When Ca_Rb in rubidium cadmium tin chloride Rb2CdSnCl6 (space group R-3) (1-in-8 replacement) is calculated with hybrid DFT (HSE06), the calculated largest spacing between adjacent energy levels near the Fermi level is 3.018 eV and the calculated energy gap between occupied and unoccupied states is 0.000 eV.